DFT results

1. TiCoPtZn (space group F-43m): r²SCAN (remark: not the ground state) ΔEf -0.64 eV per atom
2. InGaB2As4 (space group No. 8): r²SCAN minimum distance from Ga to its nearest neighbors 2.423 angstrom, longest Ga–neighbour distance in the first coordination sphere 2.516 angstrom
3. Hg4ZnSeTe4 (space group No. 160), -0.5% uniaxial strain along [0001]: GAM calculated bandgap 0.00 eV
4. C2H2N2S2 (space group No. 61), at 4.5 GPa: HSE06+D3(BJ) lowest zone-center optical phonon frequency (negative if imaginary) 44.83 cm-1